First-principles data

## (001)-oriented LaAuS2 surface in Pmma, 5.8 Å thick layer
DFT (PBEsol) results
γ_surf: 0.28 J/m^2

## (010)-oriented Sc2PtSn surface in P21/m, 8.8 Å thick layer
r²SCAN+SOC results
remark: doubtful: it includes the strain energy of another functional's geometry
γ_surf: 1.40 J/m^2

## (110)-oriented NbNi surface in P4/mmm, 7.6 Å thick layer
DFT (PBEsol) results
γ_surf: 2.55 J/m^2

## (010)-oriented double perovskite La2ZnPtO6 surface, 11.4 Å thick layer
rMS-RPBEl results
remark: doubtful: it includes the strain energy of another functional's geometry
γ_surf: 1.12 J/m^2

## SrRuSb2 in P4/nmm, (100) surface, 8.7 Å film
DFT (r2SCAN) results
γ_surf: 0.88 J/m^2

## Cs2CdGeTe4 in I-42m, (100) surface, 13.5 Å film
hybrid DFT (HSE06) results
γ_surf: 0.15 J/m^2

## (110)-oriented Ti3WNi2 surface in P4/mmm, 8.7 Å thick layer
hybrid DFT (HSE06) results
remark: doubtful: it includes the strain energy of another functional's geometry
γ_surf: 2.26 J/m^2

## (11-20)-oriented HfTi2SiC4 surface in P3m1, 6.7 Å thick layer
DFT (PBEsol) results
γ_surf: 1.94 J/m^2

## (10-10)-oriented YPd2Sn surface in P63/mmc, 3.9 Å thick layer
DFT (r2SCAN) results
γ_surf: 1.57 J/m^2

## (010)-oriented MnFe7 surface in Cmmm, 5.9 Å thick layer
SevenNet-l3i5 (machine-learned potential) results
γ_surf: 2.34 J/m^2

## (010)-oriented Zr3TiVN5 surface in Imm2, 8.9 Å thick layer
DFT-LDA results
remark: not the ground state; doubtful: it includes the strain energy of another functional's geometry
γ_surf: 1.81 J/m^2

## (10-11)-oriented Zn2InSb2 surface in P-3m1, 13.4 Å thick layer
PET-OMAD-S (machine-learned potential) results
γ_surf: 0.33 J/m^2